PBE0-D3(BJ) gives the gas-phase reaction Cu(allyl) → Cu + allyl a shortest Cu-C distance to the leaving ligand in the reactant of 1.901 Å, a longest Cu-C distance to the leaving ligand in the reactant of 3.721 Å, a total Wiberg-Mayer bond order to the leaving ligand of 0.97, a relaxed force constant of the bond that breaks of 189 N/m, a Bader charge on the leaving ligand in the reactant of -0.24 e and an electronic dissociation energy to unrelaxed fragments of 219 kJ/mol.
PBE0-D3(BJ) gives the gas-phase reaction Cu(acac)(vtms) → Cu(acac) + SiMe3(vinyl) (acac: acetylacetonato, vtms: vinyltrimethylsilane) a shortest Cu-C distance to the leaving ligand in the reactant of 1.965 Å, a longest Cu-C distance to the leaving ligand in the reactant of 1.974 Å, a total Wiberg-Mayer bond order to the leaving ligand of 0.80, a Bader charge on the leaving ligand in the reactant of -0.08 e and an electronic dissociation energy to unrelaxed fragments of 221 kJ/mol.